DFT results

Formula, System, Functional, Remark, Result
gas-phase dissociation InMe(NiPr2)⁻ → InMe + NiPr2⁻, -, ωB97M-V//ωB97X-D3(BJ), not checked against measurements, dissociation energy at 0 K 1.89 eV
non-crystalline Si3N4 with 4.3 surface NH2 and 4.3 surface NH per square nanometer, "bis(tert-butylimido)bis(dimethylamido)molybdenum adsorbed, 2.33 nm² supercell, gas pressure 10 Pa", transition-state theory on HSE06-D3(BJ)//r2SCAN+rVV10, not checked against measurements; one patch of a glass that a learned potential made; the slab has a lower form, "log10 of the equilibrium fractional coverage by the intact molecule, ignoring reactions (250 °C) -4.2"
adlayer of HfCp on Si-terminated HfSi(210) (axes b < c < a), lateral cell area: 1.07 nm², r2SCAN+rVV10//rev-vdW-DF2, not checked against measurements, "mean formation energy per adsorbate (0.9 per nm², against Hf(s), CH4(g) and H2(g)) 5.02 eV; mean formation energy per adsorbate (2.8 per nm², against Hf(s), CH4(g) and H2(g)) 4.86 eV; mean formation energy per adsorbate (3.7 per nm², against Hf(s), CH4(g) and H2(g)) 4.84 eV; mean formation energy per adsorbate (4.7 per nm², against Hf(s), CH4(g) and H2(g)) 5.17 eV"
isolated neutral Co–Os atom pair, "lowest-energy electronic solution found, vs. two non-interacting atoms", scalar-relativistic ωB97M-V, "not checked against measurements; lacks spin-orbit coupling, which matters here", interaction energy (1 Å apart) 136.5 eV; interaction energy (1.1 Å apart) 80.37 eV; interaction energy (1.2 Å apart) 46.99 eV; interaction energy (1.3 Å apart) 27.30 eV; interaction energy (1.4 Å apart) 15.85 eV; interaction energy (1.5 Å apart) 9.293 eV